Calculated properties

monoclinic Ga₂O₃, complex of iron on the gallium site and zinc on the gallium site, lowest-energy configuration for each charge state by DD-r2SCAN (remark: the supercell may bias an open shell's anisotropy; not checked against measurements) -> slope of the formation energy with tensile biaxial strain in the (001) plane (charge 0) -19 meV/%, slope of the formation energy with tensile strain under uniaxial stress along [100] (charge 0) -9 meV/%
alpha-Al₂O₃ (space group R3̄c, #167), complex of calcium on the aluminum site and the copper interstitial, lowest-energy configuration for each charge state by r2SCAN (remark: the supercell may bias an open shell's anisotropy; not checked against measurements) -> slope of the formation energy with tensile biaxial strain in the (001) plane (charge +2, Fermi level at the valence band top) -362 meV/%, slope of the formation energy with tensile strain under uniaxial stress along [100] (charge +2, Fermi level at the valence band top, minimum over orientations) -141 meV/%, slope of the formation energy with tensile strain under uniaxial stress along [100] (charge +2, Fermi level at the valence band top, maximum over orientations) -119 meV/%
MgO (space group Fm3̄m, #225), complex of boron on the magnesium site and lithium on the magnesium site, lowest-energy configuration for each charge state by DD-r2SCAN (remark: the supercell may bias an open shell's anisotropy; not checked against measurements) -> slope of the formation energy with tensile biaxial strain in the (001) plane (charge -1, Fermi level at the valence band top, minimum over orientations) -26 meV/%, slope of the formation energy with tensile biaxial strain in the (001) plane (charge -1, Fermi level at the valence band top, maximum over orientations) 7 meV/%, slope of the formation energy with tensile strain under uniaxial stress along [110] (charge -1, Fermi level at the valence band top, minimum over orientations) -47 meV/%, slope of the formation energy with tensile strain under uniaxial stress along [110] (charge -1, Fermi level at the valence band top, maximum over orientations) 45 meV/%
α-quartz SiO2 (space group P3221), Zr on Si's site next to interstitial Cu, in its lowest form at each charge by DD-r2SCAN (remark: the supercell may bias an open shell's anisotropy; not checked against measurements) -> slope of the formation energy with tensile biaxial strain in the (001) plane (charge +2, Fermi level at the valence band top) -100 meV/%, slope of the formation energy with tensile strain under uniaxial stress along [100] (charge +2, Fermi level at the valence band top, minimum over orientations) -149 meV/%, slope of the formation energy with tensile strain under uniaxial stress along [100] (charge +2, Fermi level at the valence band top, maximum over orientations) 44 meV/%
fluorite CaF₂, complex of lanthanum on the calcium site and lanthanum on the calcium site, lowest-energy configuration for each charge state by r2SCAN (remark: the spin is unsure; the supercell may bias an open shell's anisotropy; not checked against measurements) -> slope of the formation energy with tensile biaxial strain in the (001) plane (charge 0, minimum over orientations) -236 meV/%, slope of the formation energy with tensile biaxial strain in the (001) plane (charge 0, maximum over orientations) -113 meV/%, slope of the formation energy with tensile strain under uniaxial stress along [110] (charge 0, minimum over orientations) -63 meV/%, slope of the formation energy with tensile strain under uniaxial stress along [110] (charge 0, maximum over orientations) 3 meV/%
monoclinic O₂Zr (space group P2₁/c, #14), complex of strontium on the zirconium site and titanium on the zirconium site, lowest-energy configuration for each charge state by r2SCAN (remark: the pair may not be bound; the supercell may bias an open shell's anisotropy; not checked against measurements) -> slope of the formation energy with tensile biaxial strain in the (001) plane (charge -3, Fermi level at the valence band top) -261 meV/%, slope of the formation energy with tensile strain under uniaxial stress along [100] (charge -3, Fermi level at the valence band top) -184 meV/%